Computed values

Crystal & System & Theory & Remark & log10 kf(200 °C) in s⁻¹ & log10 kf(300 °C) in s⁻¹ & log10 kf(400 °C) in s⁻¹ & log10 of the reverse rate constant in s⁻¹ at 300 °C, per site at unit coverages \\
\hline
reaction Al(dmap)I* → AlI* + dmap* on Al-terminated θ-CuAl2(001) & dmap: 1-dimethylamino-2-propoxide & harmonic transition-state theory on optB88-vdW//rev-vdW-DF2 & the same calculation in rev-vdW-DF2 missed its lab check on barriers; DFT didn't follow the whole path & -0.1 & 2.2 & 3.8 & 5.1 \\